Computed values

MgSc6SnN8 [#111] by HSE06 => calculated widest gap near the Fermi level 3.009 eV, calculated gap between filled and empty levels 3.009 eV
NaScS2 [#166], selenium at the sulfur position, 1 in 14 by AM05 => calculated widest gap near the Fermi level 1.583 eV, calculated gap between filled and empty levels 1.583 eV
Li6CuB4O10 [#1], neutral oxygen monovacancy (site 8 of 10), 42-atom cell by AM05 => calculated widest gap near the Fermi level 2.342 eV, calculated gap between filled and empty levels 0.527 eV
SrAl2Se4 [#66], cadmium at the aluminum position, 1 in 16 by PBEsol+D3 => calculated widest gap near the Fermi level 2.749 eV, calculated gap between filled and empty levels 0.000 eV